Q: What does r²SCAN give for amorphous SiO2/HfO2 with a mixed-oxide dipole layer (75% Ti, 25% Ge) (remark: a learned potential made the glass)?
A: The ΔVt is -0.078 V, the thickness increment Δt is 2.52 Å and the energy difference ΔE per cation relative to the parent oxide crystal is 0.253 eV.

Task: estimate the r²SCAN result for amorphous SiO2/HfO2 with a mixed-oxide dipole layer (75% Sr, 25% Ga) (remark: a learned potential made the glass).
Answer: ΔVt -0.777 V, thickness increment Δt 2.36 Å and energy difference ΔE per cation relative to the parent oxide crystal -0.849 eV

Q: What does r²SCAN give for amorphous SiO2/HfO2 with an oxide layer of 75% Ti and 25% Zr (remark: a learned potential made the glass)?
A: The ΔVt is 0.048 V, the thickness increment Δt is 2.50 Å and the energy difference ΔE per cation relative to the parent oxide crystal is 0.223 eV.

Q: What does r²SCAN give for amorphous SiO2/HfO2 with a mixed-oxide dipole layer (75% Sc, 25% Y) (remark: a learned potential made the glass)?
A: The ΔVt is -0.136 V, the thickness increment Δt is 2.21 Å and the energy difference ΔE per cation relative to the parent oxide crystal is 0.161 eV.

Task: estimate the r²SCAN result for amorphous SiO2/HfO2 with a mixed-oxide dipole layer (75% Ag, 25% La) (remark: a learned potential made the glass).
Answer: ΔVt -0.851 V, thickness increment Δt 2.15 Å and energy difference ΔE per cation relative to the parent oxide crystal -0.154 eV

Q: What does r²SCAN give for amorphous SiO2/HfO2 with an oxide layer of 75% W and 25% Gd (remark: a learned potential made the glass)?
A: The ΔVt is -0.149 V, the thickness increment Δt is 3.98 Å and the energy difference ΔE per cation relative to the parent oxide crystal is -0.094 eV.

Q: What does r²SCAN give for amorphous SiO2/HfO2 with a mixed-oxide dipole layer (75% Sn, 25% Tl) (remark: a learned potential made the glass)?
A: The ΔVt is -0.327 V, the thickness increment Δt is 2.77 Å and the energy difference ΔE per cation relative to the parent oxide crystal is 0.290 eV.

Task: estimate the r²SCAN result for amorphous SiO2/HfO2 with an oxide layer of 75% Pm and 25% W (remark: a learned potential made the glass).
Answer: ΔVt -0.418 V, thickness increment Δt 3.04 Å and energy difference ΔE per cation relative to the parent oxide crystal -0.319 eV

Task: estimate the r²SCAN result for amorphous SiO2/HfO2 with a mixed-oxide dipole layer (50% Dy, 50% Sn) (remark: a learned potential made the glass).
Answer: ΔVt -0.231 V, thickness increment Δt 2.62 Å and energy difference ΔE per cation relative to the parent oxide crystal 0.300 eV

Q: What does r²SCAN give for amorphous SiO2/HfO2 with a mixed-oxide dipole layer (75% Na, 25% Al) (remark: a learned potential made the glass)?
A: The ΔVt is -1.24 V, the thickness increment Δt is 1.65 Å and the energy difference ΔE per cation relative to the parent oxide crystal is -0.960 eV.

Q: What does r²SCAN give for amorphous SiO2/HfO2 with a mixed-oxide dipole layer (75% Nd, 25% Hg) (remark: a learned potential made the glass)?
A: The ΔVt is -0.796 V, the thickness increment Δt is 2.65 Å and the energy difference ΔE per cation relative to the parent oxide crystal is -0.220 eV.

Task: estimate the r²SCAN result for amorphous SiO2/HfO2 with a mixed-oxide dipole layer (50% B, 50% Na) (remark: a learned potential made the glass).
Answer: ΔVt -0.982 V, thickness increment Δt 1.83 Å and energy difference ΔE per cation relative to the parent oxide crystal -0.779 eV

Task: estimate the r²SCAN result for amorphous SiO2/HfO2 with an oxide layer of 50% La and 50% Sc (remark: a learned potential made the glass).
Answer: ΔVt -0.437 V, thickness increment Δt 2.52 Å and energy difference ΔE per cation relative to the parent oxide crystal -0.133 eV